DFT results

formula; case; functional; remark; length of the O–Ti bond [angstrom]; distance from surface O to the bonded Ti atom of the adsorbate [angstrom]; H···A distance as acceptor A in O–H···A [angstrom]
hydroxylated (001) surface of anatase TiO2 with 4.7 terminal OH groups per nm²; "surface O atom (bonded to Ti, and to Ti of the adsorbate; accepting an H bond from O; 0.1 Å above the adsorbate-free surface's top heavy atom) beside the adsorbed product of the step O-H* + Ti(C5Me5)(OMe)3 → O-Ti(C5Me5)(OMe)2* + MeOH, 0.78 nm⁻² coverage"; r2SCAN+rVV10; "the real surface's full reconstruction is left out; the product may have lower forms"; 1.79; 1.92; 1.64